Q: What does r2SCAN with HSE06's shift give for amorphous Si63La37 oxide (remark: a learned potential made the glass)?
A: The n at 633 nm is 1.725.